Computed values

GaAlB2N4 (Pm), -3% biaxial strain in the (010) plane
functional: PET-OMat-S (machine-learned potential)
energy relative to the unstrained cell: 30.68 meV/atom
mean in-plane stress, positive in tension: -20.23 GPa

kesterite Cu2ZnGeTe4, -2% uniaxial strain along [100]
functional: PBEsol
energy relative to the unstrained cell: 1.355 meV/atom
uniaxial stress, positive in tension: -0.827 GPa

Sc2ZrIn (P4/mmm), -2% biaxial strain in the (001) plane
functional: mBEEF
remark: doubtful
energy relative to the unstrained cell: 5.208 meV/atom

CuAu-ordered Ga0.5Al0.5N, +3.38% shear strain between [100] and [001]
functional: PBEsol
energy relative to the unstrained cell: 6.319 meV/atom
shear stress: 5.473 GPa

Ga2Al4PNAs4 (Cm), +4.5% shear strain between [001] and [010]
functional: GFN1-xTB (tight binding)
energy relative to the unstrained cell: 4.630 meV/atom
shear stress: 1.623 GPa

ordered Si0.5Sn0.5 (R-3m), +0.5% uniaxial strain along [0001]
functional: MACE-MPA-0 (machine-learned potential)
energy relative to the unstrained cell: 0.176 meV/atom
uniaxial stress, positive in tension: 0.415 GPa

InTe (R-3m), -1.6% biaxial strain in the (0001) plane
functional: r2SCAN+D3(BJ)
energy relative to the unstrained cell: 3.989 meV/atom
mean in-plane stress, positive in tension: -1.119 GPa

Al3NPAs (Imm2), -1% uniaxial strain along [010]
functional: PBEsol
energy relative to the unstrained cell: 0.740 meV/atom
uniaxial stress, positive in tension: -1.394 GPa

ordered ZnS0.5Se0.5 (P3m1), +0.5% biaxial strain in the (0001) plane
functional: PBEsol
energy relative to the unstrained cell: 0.346 meV/atom
mean in-plane stress, positive in tension: 0.711 GPa

Mg3Hf2TiIr3Ga3 (Imm2), +1.2% biaxial strain in the (001) plane
functional: vdW-DF2
energy relative to the unstrained cell: 0.359 meV/atom
mean in-plane stress, positive in tension: 0.322 GPa

zinc-blende MgSe (F-43m), -0.8% biaxial strain in the (001) plane
functional: PET-OMat-S+D3(BJ) (machine-learned potential)
energy relative to the unstrained cell: 0.414 meV/atom
mean in-plane stress, positive in tension: -0.320 GPa

InNbO4 (Pnc2), +1.2% biaxial strain in the (001) plane
functional: r2SCAN+D3(BJ)
energy relative to the unstrained cell: 3.242 meV/atom
mean in-plane stress, positive in tension: 3.586 GPa

B2NP (Pmn21), +5.4% shear strain between [100] and [010]
functional: PET-MAD-S 1.6+D3(BJ) (machine-learned potential)
energy relative to the unstrained cell: 15.62 meV/atom
shear stress: 10.67 GPa

Sc2InAlN4 (Pm), -1% uniaxial strain along [010]
functional: r²SCAN
energy relative to the unstrained cell: 0.679 meV/atom
uniaxial stress, positive in tension: -1.645 GPa

RuRhPtAl3 (Amm2), +1.5% biaxial strain in the (001) plane
functional: PET-OMAD-S (machine-learned potential)
energy relative to the unstrained cell: 6.053 meV/atom
mean in-plane stress, positive in tension: 4.678 GPa

Sr2ZnO2Br2 (C2/m), +1% biaxial strain in the (100) plane, other dimensions held
functional: MACE-MPA-0 (machine-learned potential)
energy relative to the unstrained cell: 1.228 meV/atom
mean in-plane stress, positive in tension: 0.859 GPa

4H-SnS2, +5.4% shear strain between [0001] and [1-100]
functional: LDA
energy relative to the unstrained cell: 2.452 meV/atom
shear stress: 0.570 GPa

LaPtSbO6 (P312), +1.6% biaxial strain in the (0001) plane, other dimensions held
functional: MACE-MPA-0 (machine-learned potential)
energy relative to the unstrained cell: 7.049 meV/atom
mean in-plane stress, positive in tension: 4.805 GPa

MgV2O6 (C2/m), +0.8% biaxial strain in the (001) plane
functional: r²SCAN
remark: doubtful: this method may have relaxed the cell to another structure than the given one
energy relative to the unstrained cell: 0.210 meV/atom
mean in-plane stress, positive in tension: 0.357 GPa

CdZn3Se3Te (Pmm2), +2.4% uniaxial strain along [010], other dimensions held
functional: PBEsol
energy relative to the unstrained cell: 4.128 meV/atom
uniaxial stress, positive in tension: 2.159 GPa

Ti4ZrN4 (I4/m), -4.5% biaxial strain in the (001) plane
functional: HSE06
energy relative to the unstrained cell: 74.81 meV/atom
mean in-plane stress, positive in tension: -25.12 GPa

In2BP3 (I-4m2), -1.5% biaxial strain in the (001) plane
functional: LDA
energy relative to the unstrained cell: 3.877 meV/atom
mean in-plane stress, positive in tension: -2.079 GPa

ZnAl2Se4 (P-42m), +0.75% uniaxial strain along [110]
functional: PBEsol+U
energy relative to the unstrained cell: 0.349 meV/atom
uniaxial stress, positive in tension: 0.634 GPa

Zn3S2Te (P3m1), -0.5% biaxial strain in the (0001) plane
functional: r²SCAN
energy relative to the unstrained cell: 0.554 meV/atom
mean in-plane stress, positive in tension: -0.696 GPa